Calculated properties

At the DFT-r2SCAN level, a Si_Zr-v_Zr pair in monoclinic ZrO2 (P21/c) (charge -4, C1 symmetry, local vibrational mode: the highest of 3, mainly a stretch of O-Si) (remark: its lab check passed, but had no case like this) shows a Δω_harm (²⁸Si→³⁰Si at defect Si) of -13.3 cm⁻¹ and a ¹⁶O → ¹⁸O isotope shift of the harmonic frequency for an O atom 1.58 Å from the defect Si atom of -22.6 cm⁻¹. According to LAK on r²SCAN geometries, a Ga atom (bonded to 5 O; 3.71 Å from the defect) at an O vacancy holding one H (charge -1; as H on metal; the missing O was bonded to 3 Ga; nearest metals Ga at 2.0 Å, Ga at 2.2 Å, Ga at 2.2 Å, Ga at 3.4 Å and In at 3.5 Å) in a-InGaO (In:Ga = 1:5) (remark: such values missed their lab check; a learned potential made the glass; it may ionize in a larger cell; metals trap two of the electrons, and in HSE06 such forms are almost never as stable as charge +1) has a ⁷¹Ga QCC (C_Q) of 11.4 MHz. At the r²SCAN on HSE06 geometries level, Se_N in AlN (charge 0, spin 1/2, about Cs symmetry, nucleus: Al with 4 N at 1.86 to 1.90 Å, 4.96 Å from the atom with the most spin, mean of 2 alike) (remark: the isotropic part lacks core polarization) shows a ²⁷Al isotropic hyperfine coupling constant of 41.6 MHz and a b(²⁷Al) = (A∥ − A_iso)/2 of 1.53 MHz. According to DFT-r2SCAN, interstitial Al in alpha-Al2O3 (R-3c) (net spin 1 μB at charge 0 and 0 μB at charge -1, in a metastable form at charge 0) (remark: such barriers missed their lab check, and real ones can be far lower) has an Eb,n (classical, CC diagram, q = 0 before capture) of 0.10 eV and an electron capture barrier from Marcus theory (initial charge state 0) of 0.08 eV. According to r²SCAN+rVV10, the band of the symmetric Mo-O stretch of O bonded to In and Mo (one mode per cell) at the reacting site after the step MoO2Cl2 → MoO2Cl* + Cl* on bare InP(110) surface (lateral cell size 1.5 nm²) (remark: not checked against measurements; the product may have lower forms) has a surface-normal component of the infrared intensity per cell of 0.4 km/mol. According to LAK on r²SCAN geometries, ZnO:B (P6_3mc, N_B = 5.9×10²⁰ cm⁻³, substitutional on 1.39% of the Zn sublattice) (regularly spaced neutral dopants, constrained to the pristine r2SCAN cell, no SO coupling) (remark: not checked against measurements) has a doping shift ΔEv of the lowest-energy component of the split VB edge of -0.290 eV, a share of the valence-band-edge spectral weight in the lowest split level of 12 %, a ΔE on doping of the 2nd-lowest split VBM level of 0.009 eV and a VBM spectral weight (second split component from the bottom) of 80 %. According to B3LYP-D4/C-PCM, the second intermediate in the aqueous cleavage of the Si-N bond of Si(OH)2F-NHSiH3 (a cluster model of silicon nitride) by OH⁻ with N(CH3)4⁺ (3 further explicit waters, etchant at 1 mol/L, its parts already together, associative path; at this point: adduct) has a length of the Si–N bond to the leaving group of 2.036 Å. According to RPBE, a lone Pd adatom at a square-microfaceted A step on Os(0001) (remark: the same calculation in r2SCAN+rVV10 missed its lab check on barriers) has a terrace migration energy for hopping, upper terrace of 0.199 eV, a ledge diffusion barrier, hopping at the foot of the step of 0.618 eV, an E_hop for descent over the step (from the upper edge) of 0.435 eV and a ΔEES for the hopping mechanism, ETS(descent) − ETS(terrace) of -0.011 eV. According to DFT-PBEsol, diffusion of the Ti self-interstitial along the (131) twin boundary in C54 TiSi2 (a, b, c in order of increasing length) (remark: not checked against measurements) has a segregation energy relative to the same defect in bulk TiSi2 (negative = favourable) of -0.95 eV. At the r²SCAN with half a core hole level, an O atom (neighbours Ga at 1.82 Å (which has 4 O), In at 2.11 Å (6 O), In at 2.19 Å (5 O)) in amorphous In-Ga-Zn oxide (In:Ga:Zn = 3:1:1) (defect-free, quenched sample 7, 1 eV broadening, energy scale calibrated to ZnO's measured peak) (remark: not checked against measurements; a learned potential made the glass) shows a σ_peak (O K-edge absorption, 1st of 2 peaks) of 1.18 Mb and a maximum cross-section σ_max of O K-edge absorption peak 2 of 2 of 0.94 Mb. According to PBEsol on rescaled r²SCAN geometries, a substrate-free layer, 3.11 nm thick, parallel to the (111) plane of cubic Ir (Fm-3m) (14-atomic-layer slab, ordered F adsorption on the top side at a coverage of 7.8 × 10¹⁴ atoms/cm², conduction along [1-21] at 300 K) (remark: not checked against measurements) has a conductance per unit width in the ballistic limit (Fermi energy shifted by -0.2 eV) of 60.6 G₀/nm, a conductance per unit width in the ballistic limit (Fermi energy shifted by -0.1 eV) of 60.7 G₀/nm, a conductance per unit width in the ballistic limit (Fermi energy shifted by +0.1 eV) of 61.2 G₀/nm and a conductance per unit width in the ballistic limit (Fermi energy shifted by +0.2 eV) of 61.1 G₀/nm. According to RPBE//r²SCAN+rVV10, the reaction N-H* + MoO2Cl2 → N-MoO2Cl* + HCl (first ligand exchange) on aminated monoclinic HfO2(001), with 3.8 bridging NH2 and 3.8 bridging OH per nm² (1.06 nm² slab cell) (remark: r2SCAN+rVV10 missed its lab check on barriers; a higher saddle may lie on the way; a lower path may exist; the path ends above the lowest product, and the step's own rise may be far lower) has a max(Ej − Ei) over all states i and later states j of the reaction path, including the desorbed state of 1.25 eV. At the rev-vdW-DF2 level, the In_Ti defect 5.1 Å beneath the Si/Ti-terminated (0001) surface of Ti5Si3 shows a height of In relative to the top atomic plane of the clean surface of -5.09 Å, a displacement Δr of In from its nominal lattice site of 0.18 Å, a distance between In and the closest Si atom of 2.68 Å, a distance between In and the closest Ti atom of 3.01 Å, a net charge on indium (Bader partitioning) of -0.18 e and a maximum host-atom displacement of 0.28 Å. At the LDA on PBEsol geometries level, Co50Mo50 in the amorphous state (quenched melt, initial moments set parallel) (remark: a learned potential made the glass) shows a density of states at the Fermi level of 1.2 states/(eV atom). According to DFT-r2SCAN, an In atom (bonded to 5 O; 3.58 Å from the defect) at an O vacancy with one H 3.9 Å away (charge -1; as H on metal; the missing O was bonded to 1 In and 3 Zn; the metals nearest to the vacant site are Zn at 1.5 Å, Zn at 1.7 Å, Zn at 1.8 Å, Zn at 2.6 Å and Zn at 2.9 Å) in amorphous In-Zn oxide (In:Zn = 1:3) (remark: not checked against measurements; a learned potential made the glass; metals trap two of the electrons, and in HSE06 such forms are almost never as stable as charge +1; without the cell's charged background, about 0.2 eV higher per unit of positive charge; with the core hole its sign may differ) has an In 1s binding energy shift in the initial-state approximation, relative to the In mean in the pristine film of 0.23 eV and a defect-induced initial-state shift in the In 1s binding energy of the same atom of 0.04 eV. According to rev-vdW-DF2, O adatom on Si-precovered (15.6 per nm²), Si-terminated NiSi2(111) (simulation cell of 1.15 nm² in the surface plane) (remark: this method missed its lab check on clean surfaces) has a formation energy relative to H2O(g) and H2(g) of -0.70 eV and an adsorption energy difference from the bare surface (positive if weaker) of -0.64 eV. According to RPBE//rev-vdW-DF2, Ta(CH3OH)(CH3O)4(NH2)(ads) → Ta(CH3O)4(NH2)(ads) + CH3OH(ads) on ε-TaN(10-11) (N termination) has an activation barrier relative to the adsorbed reactant of 0.35 eV. At the harmonic transition-state theory on rev-vdW-DF2 level, the reaction Rh(acac)(cod)* → Rh(acac)* + cod* on Rh(211) precovered with 11.2 B per nm² (1.78 nm² cell, acac: acetylacetonate, cod: 1,5-cyclooctadiene) (remark: this method missed its lab check on clean surfaces' barriers; the barrier may be far too high, as the path may not begin at the reactant's lowest pose; DFT didn't follow the whole path; may be too fast, as any rise to the separated fragments isn't counted) shows a log10 of the reactive sticking coefficient at 300 °C of 0.0. According to PBEsol ΔSCF on r²SCAN+rVV10 geometries, a Hf atom (bonded to 4 O, and to Mo of the surface) of intact adsorbed Hf(OiPr)4 on uncovered (110) face of molybdenum (coverage = 0.65/nm2) (remark: not checked against measurements; less sure for a transition metal in a compound) has a core-level Hf 4f7/2 binding-energy shift (relative to Hf bonded to 4 O in gaseous Hf(OiPr)4, after adding the adsorbate-free surface's work function) of -1.04 eV. According to r²SCAN on r²SCAN+rVV10 geometries, an N atom (bonded to 2 C) of intact adsorbed pyridine on clean diamond(100) in the symmetric-dimer (2×1) structure (coverage = 0.99/nm2) (remark: less sure, as electrons probably drifted into a level that the hole pulls down) has a net Bader charge of the core-ionized nitrogen atom, core-hole charge included of -1.13 e and a gain in QTAIM electron population of the adsorbate due to the core hole (exaggerates the charge transfer) of 0.47. According to rev-vdW-DF2, the band of the symmetric In-O stretch of OH bonded to three In (mixed with the In-O stretch of OH bonded to Hf and In; one mode per cell) at the reacting site after the step O-H* + HfCl4 → O-HfCl3* + HCl on hydroxylated bixbyite-phase In2O3(111) with 3.4 × 10¹⁴ bridging OH per cm² (lateral cell size 1.8 nm²) (remark: such values missed their lab check in r2SCAN+rVV10; noisy force constants; the product may have lower forms; less sure, as it couples to atoms that were held) has a harmonic frequency of 386 cm⁻¹. At the r²SCAN with a full core hole level, an O atom (neighbours In at 2.05 Å (which has 4 O), In at 2.16 Å (5 O), In at 2.31 Å (6 O), In at 2.35 Å (6 O); 2.18 Å from the defect) at an O vacancy (charge +2; the missing O was bonded to 3 In and 1 Ga; nearest metals In at 2.4 Å, In at 2.4 Å, Ga at 2.5 Å, In at 2.6 Å and Ga at 3.1 Å) in a-InGaO (In:Ga = 1:1) (remark: such values missed their lab check; a learned potential made the glass; includes a lasting rearrangement of the glass) shows an O K-edge absorption onset shift relative to the same atom without the defect of 0.20 eV and a shift in the center of gravity of the O K-edge absorption relative to the same atom without the defect of -0.47 eV. According to LAK on r²SCAN geometries, a Ga atom (bonded to 4 O; to 5 O without the defect; 3.48 Å from the defect) at an O vacancy holding one H (charge -1; as H on metal; the missing O was bonded to 3 In and 1 Zn; nearest metals In at 2.0 Å, In at 2.1 Å, Zn at 2.4 Å, Zn at 3.2 Å and Zn at 3.2 Å) in a-In–Ga–Zn–O with cation ratio In:Ga:Zn = 2:1:3 (remark: such values missed their lab check; a learned potential made the glass; it may ionize in a larger cell; metals trap two of the electrons, and in HSE06 such forms are almost never as stable as charge +1; includes a lasting rearrangement of the glass) has a ⁷¹Ga QCC (C_Q) of 20.2 MHz. According to PBEsol ΔSCF on r²SCAN+rVV10 geometries, a Cl atom (bonded to Al; one of 3 alike) of intact adsorbed AlCl3 on clean α-quartz SiO2(0001), reconstructed with Si–O–Si bridges (coverage = 0.70/nm2) (remark: its lab check passed, but had no case like this) has an EB(Cl 2p3/2) (adsorbate-free surface E_vac = 0, calibrated to one experimental line) of 204.51 eV.